Calculated properties

1. ordered Hf0.5Zr0.5O2 [Pc, #7], defect pair of Y incorporated on the Zr sublattice and an O-site vacancy (YZr–VO), O site, 1 Hf + 2 Zr neighbours at a mean 2.11 Å, net moment 1 μB at charge +2 and 0 μB at charge +1: r²SCAN (remark: one charge would lose its carrier to a band; from an extrapolated curve; such barriers missed their lab check, and real ones can be far lower) Eb,n (classical, CC diagram, q = +2 before capture) 1.87 eV